DFT results

crystal	space group	system	theory	remark	result
In2RuY6	P-62m	neutral In-on-Y antisite (13-fold site), 54-atom cell, chemical potentials of the pure elements	r²SCAN+SOC	doubtful: it includes the strain energy of another functional's geometry	formation energy -0.25 eV
ZnSr2PAs	Cmc21	(100) surface plane, 4.2 Å thick film	PBEsol	-	surface energy 0.85 J/m2
TiV3C2P2	P3m1	neutral N interstitial, 32-atom cell	TASK	-	density of states within about 0.4 eV of the Fermi level 0.402 states/eV per atom
Cu4SrBa3O6	P1	-	MACE-MPA-0+D3(BJ) (machine-learned potential)	-	volume 20.4 Å³/atom
In7MgAu4	Fd-3m	large pair separation	optB88-vdW	-	density of states within about 0.4 eV of the Fermi level 0.344 states/eV per atom
AuMgP	P3m1	(11-20) surface plane, 4.1 Å thick film	PBEsol	-	mean distance to the nearest neighbour 2.416 Å; distance between the film's outermost nuclei 3.658 Å; shortest distance between two atoms 2.359 Å
ThBaSb2	R-3m	(10-10) surface plane, 9.3 Å thick film	HISS	doubtful: the cells may differ in a second way, such as a distortion that only some of them made, so their differences needn't come from the stated change	computed band gap 0.00 eV
AuCaAs	P31m	neutral Ca vacancy, periodic cell with 27 atoms	PBEsol	-	density of states within about 0.4 eV of the Fermi level 0.272 states/eV per atom